PBEsol on r2SCAN geometries run on zirconium diboride (ZrB2) in #191, Si dissolved, chemical potentials bounded by the elemental phases or spontaneous vacancy formation, competing compounds not considered (remark: the same calculation in r2SCAN missed its lab check; may not be converged with the cell's size; this route is in doubt) finished: activation energy for Zr-vacancy-mediated diffusion at equilibrium under Zr-rich conditions, referenced to the most stable site = 14.82 eV, B-rich equilibrium activation enthalpy of diffusion via V_Zr, with its most stable site as the zero of energy = 6.71 eV
RPBE on r2SCAN geometries run on zirconium nitride (ZrN) in #225, Mg dissolved, chemical potentials bounded by the elemental phases or spontaneous vacancy formation, competing compounds not considered (remark: the same calculation in r2SCAN missed its lab check) finished: activation energy for Zr-vacancy-mediated diffusion at equilibrium under Zr-rich conditions, referenced to the most stable site = 5.78 eV, N-rich equilibrium activation enthalpy of diffusion via V_Zr, with its most stable site as the zero of energy = 3.81 eV
r2SCAN meta-GGA run on zirconium carbide (ZrC) in #225, Fe dissolved, chemical potentials bounded by the elemental phases or spontaneous vacancy formation, competing compounds not considered (remark: this method missed its lab check; this route is in doubt) finished: activation energy for Zr-vacancy-mediated diffusion at equilibrium under Zr-rich conditions, referenced to the most stable site = 9.68 eV, C-rich equilibrium activation enthalpy of diffusion via V_Zr, with its most stable site as the zero of energy = 8.50 eV